Computed values

formula & case & method & remark & result \\
\hline
AlN(0001) surface with three F atoms per four surface Al atoms & surface Al atom (bonded to 3 N, and to C of the adsorbate; 1.6 Å below the adsorbate-free surface's top heavy atom) beside reacted ZnEt2 (split into C2H5Zn (on F) and C2H5 (on Al)), areal coverage of 1.00 per square nanometer & HSE06 ΔSCF on r2SCAN+rVV10 geometries & its lab check passed, but had no case like this; the slab has an unscreened polarization field; the slab's own field lowers the top's lines by roughly 0.55 eV against the substrate's; its calibration, in a metal, may not carry over; other products may be lower & core-level Al 2p3/2 binding energy (from the vacuum level of the adsorbate-free surface, calibrated to one measured line) 79.14 eV \\
amorphous Si$_{2}$N$_{2}$O terminated with 1.7 NH$_{2}$, 3.4 OH and 3.4 NH per nm² & Al atom (bonded to 3 C, and to O of the surface) of intact adsorbed AlMe3, areal coverage of 0.85 per square nanometer & r2SCAN ΔSCF on r2SCAN+rVV10 geometries & its lab check passed, but had no case like this; one small patch, and a learned potential made the glass; the surface is metastable, as it has a lower form; its calibration, in a metal, may not carry over & core-level Al 2p3/2 binding energy (from the vacuum level of the adsorbate-free surface, calibrated to one measured line) 77.19 eV \\
α-cristobalite SiO$_{2}$(101) surface with 4.9 NH$_{2}$ groups per nm² & Al atom (in C4H10AlO; bonded to O and C, and to 2 N of the surface) of the adsorbed product of the step N-H* + AlMe2(OiPr) → N-AlMe(OiPr)* + CH4, areal coverage of 0.61 per square nanometer & r2SCAN ΔSCF on r2SCAN+rVV10 geometries & its lab check passed, but had no case like this; one of several forms of this termination; the surface is metastable, as it has a lower form; its calibration, in a metal, may not carry over; the product may have lower forms & core-level Al 2p3/2 binding energy (from the vacuum level of the adsorbate-free surface, calibrated to one measured line) 77.59 eV \\
bare NiAl(110) & surface Al atom (bonded to 6 Ni and 2 Al, and to Cl of the adsorbate; 0.1 Å above the adsorbate-free surface's top heavy atom) beside intact adsorbed WOCl4, coverage 1.08 per nm² & r2SCAN ΔSCF on r2SCAN+rVV10 geometries & its lab check passed, but had no case like this; partly dissociated, with a bond stretched by over 18%; its calibration, in a metal, may not carry over & core-level Al 2p3/2 binding energy (from the Fermi level, calibrated to one measured line) 72.83 eV \\
bare Al(111) & surface Al atom (bonded to 8 Al, and to O of the adsorbate; 0.1 Å above the adsorbate-free surface's top heavy atom; one of 2 alike) beside the adsorbed product of the step H2O → OH* + H* (H2O dissociates at a bond to H), coverage 0.91 per nm² & PBEsol ΔSCF on r2SCAN+rVV10 geometries & its lab check passed, but had no case like this; the product may have lower forms & core-level Al 2p3/2 binding energy (from the Fermi level, calibrated to one measured line) 73.19 eV; core-level Al 2p3/2 binding-energy shift (relative to the substrate's own line) 0.55 eV \\
RuAl(110) (clean surface) & surface Al atom (bonded to 6 Ru and 3 Al, and to 2 C of the adsorbate; 0.2 Å below the adsorbate-free surface's top heavy atom) beside intact adsorbed RuCp2, areal coverage of 1.00 per square nanometer & r2SCAN ΔSCF on r2SCAN+rVV10 geometries & its lab check passed, but had no case like this; partly dissociated, with a bond stretched by over 18%; its calibration, in a metal, may not carry over; at best metastable, as a reacted form is lower & core-level Al 2p3/2 binding energy (from the Fermi level, calibrated to one measured line) 72.01 eV \\
(0001) face of alpha-phase Al$_{2}$O$_{3}$, hydroxylated to 5.1 terminally bound and 5.1 bridge-bonded OH per nm² & surface Al atom (bonded to 3 O, and to F of the adsorbate; 1.7 Å below the adsorbate-free surface's top heavy atom) beside reacted HF (split into F (on Al) and H2O (with OH from the slab, with no bond to the surface)), areal coverage of 0.73 per square nanometer & r2SCAN ΔSCF on r2SCAN+rVV10 geometries & its lab check passed, but had no case like this; its calibration, in a metal, may not carry over; other products may be lower & core-level Al 2p3/2 binding energy (from the vacuum level of the adsorbate-free surface, calibrated to one measured line) 79.97 eV \\